ordered Mg0.5Cd0.5S0.5Se0.5 (No. 156), at 2 gigapascals by M06-SX → calculated minimum vertical band gap 2.407 eV